DFT results

| compound | system | method | remark | In 3d core-level shift (CLS) from the mean In binding energy in the pristine film [eV] |
|---|---|---|---|---|
| amorphous indium zinc oxide with an atomic In:Zn ratio of 5:1 | In atom (neighbours O at 2.12, 2.15, 2.19, 2.21, 2.32 and 2.37 Å; nearest metal Zn at 2.99 Å), pristine, quenched model 4 | HSE06 ΔSCF on r2SCAN geometries | not checked against measurements; a learned potential made the glass | 0.08 |
| amorphous indium zinc oxide with an atomic In:Zn ratio of 1:2 | In atom (with a share of the trapped electrons; neighbours O at 2.09, 2.09, 2.10 and 2.20 Å; nearest metal In at 2.79 Å; 5.31 Å from the defect) at interstitial H (charge -1; as a hydroxyl; nearest metals Zn at 2.3 Å, Zn at 2.4 Å, In at 2.8 Å, Zn at 3.0 Å and In at 3.0 Å) | LAK ΔSCF on r2SCAN geometries | not checked against measurements; a learned potential made the glass; it may ionize in a larger cell; metals trap two of the electrons, and in HSE06 such forms are almost never as stable as charge +1; without the cell's charged background, about 0.2 eV higher per unit of positive charge | -0.33 |